First-principles data

Na3YP2O8 (C2/m) by SevenNet-0+D3(BJ) (machine-learned potential) -> bulk modulus 65 GPa
Mg3Sc3Rh2 (P-62m) by DFT (PBEsol) -> bulk modulus 83 GPa
ordered Sr2.5Ca0.5Ag2Li (C2/m) by PET-OMat-S (machine-learned potential) -> bulk modulus 23 GPa
SnB2TiSe6 (R-3) by DFT (PBEsol) -> bulk modulus 49 GPa
Fe6Al3V2Si (Cmmm) by DFT (PBEsol) -> bulk modulus 233 GPa
CdZnSi2P4 (I-4) by PET-MAD-S 1.6+D3(BJ) (machine-learned potential) -> bulk modulus 83 GPa
Ti2Nb2Ru (R-3m) by HSE06 hybrid DFT -> bulk modulus 178 GPa
AgCuAl4 (P4/mcc) by PET-MAD-S 1.6 (machine-learned potential) -> bulk modulus 103 GPa